- h-BN in P63/mmc, B on N's site next to a vacancy of N, at the measured lattice, charge 0, spin 1/2, about Cs symmetry, nucleus: B with 3 B at 1.58 to 1.63 Å, part of the defect and with the most spin: HSE06 (remark: in a test radical the isotropic part was over 25% off the all-electron value) principal ¹¹B hyperfine value (smallest in size) -19.3 MHz, principal ¹¹B hyperfine value (middle in size) -21.5 MHz, principal ¹¹B hyperfine value (largest in size) 43.1 MHz, core-polarization part of the isotropic ¹¹B hyperfine coupling -27.0 MHz